Computed values

| Crystal | System | Method | Remark | log10 uptake-rate ratio, Ru(0001) over SiO2, at 150 °C (lower bound) | log10 uptake-rate ratio, Ru(0001) over SiO2, at 250 °C (lower bound) | Upper end of the range of log10(rate on Ru(0001) / rate on SiO2) for uptake at 150 °C | Upper end of the range of log10(rate on Ru(0001) / rate on SiO2) for uptake at 250 °C |
|---|---|---|---|---|---|---|---|
| pristine Ru(0001) compared to a-SiO2 with a surface OH density of 4.1 per nm² | initial uptake of RuO4 after the inhibitor acetic acid (100 Pa; a full layer wherever it stays), precursor at 10 Pa | transition-state theory on r²SCAN+rVV10 (no better than guessing on published processes) | this method missed its lab check on sticking probabilities; first steps on ideal surfaces, not a film's selectivity; one patch of a glass that a learned potential made; the limits are for a further step that takes 1 s or no time; the slab has a lower form; this approach missed its lab check on selectivity; uptake on Ru(0001) is rough | 6.1 | 4.7 | 13.3 | 9.9 |